Calculated properties

Task: estimate the MACE-MPA-0 (machine-learned potential) result for MgCdZn2O4 (Pm).
Answer: atomic volume 13 Å³ per atom

Q: What does PBE+D3(BJ) give for Ga3SbTe6 (R3m)?
A: The density ρ is 6.703 g/cc, the mean nearest-neighbour distance is 2.845 Å, the a-axis length is 4.097 Å, the length of lattice vector c is 56.06 Å and the avg. NN distance at the Ga site (6 neighbors) is 2.866 Å.

Q: What does MACE-MPA-0 (machine-learned potential) give for LaYAl2O6 (R32) ([0001] axis strained uniaxially by +1.2%)?
A: The atomic volume is 11 Å³ per atom.

Q: What does GFN1-xTB (tight binding) give for Ga4P2AsSb (P-42m) (remark: without LO-TO splitting)?
A: The highest optical phonon frequency at Γ is 287 cm⁻¹.

Task: estimate the PW91 result for HfTiO4 (hafnium titanate) (P21212).
Answer: calculated minimum direct band gap 2.570 eV

Q: What does DFT (PBE) give for HfSi3O8 (P2/m)?
A: The CBM effective mass is 0.78 m_e.

Task: estimate the MACE-MPA-0 (machine-learned potential) result for Mg4Ni3 (C2/m) (-1.5% (001) biaxial strain).
Answer: total energy per atom referenced to zero strain 1.286 meV per atom and half-trace of the in-plane stress tensor (compression negative) -0.797 GPa

Q: What does WC give for LaCoO3 (R-3c)?
A: The density of states N(E) averaged over approximately E_F ± 0.2 eV is 0.805 states/eV per atom, the degree of spin polarisation around E_F is -72.78 % and the largest single-site spin moment (m_max) is 1.299 μ_B.

Task: estimate the r2SCAN+rVV10 result for TeSiO4 (Cmmm).
Answer: hole effective mass m_h* harmonically averaged over directions 0.501 m_e

Task: estimate the DFT-LDA result for BaSnZrNbO6 (P4mm).
Answer: density of states N(E) averaged over approximately E_F ± 0.2 eV 0.267 states/eV per atom

Q: What does r2SCAN meta-GGA give for a sheet of GeS (+1% biaxial strain in its plane)?
A: The electron affinity (EA) is 3.3 eV.

Task: estimate the WC result for CsLiClBr (R3m).
Answer: atomic volume 29 Å³ per atom

Task: estimate the DFT (PBEsol) result for HgZnSe2 (P3m1).
Answer: wavenumber of the lowest-lying optical phonon at the Brillouin zone centre (negative if imaginary) 30.17 cm⁻¹

Q: What does DFT (PBE) give for CoNiSi4 (P4/mmm)?
A: The atomic volume is 13 Å³ per atom.

Q: What does PET-MAD-S 1.6 (machine-learned potential) give for Tl2InScF6 (Fm-3m)?
A: The atomic volume is 19 Å³ per atom.

Task: estimate the PET-OMat-S (machine-learned potential) result for CePd2Si2 (I4/mmm).
Answer: atomic volume 18 Å³ per atom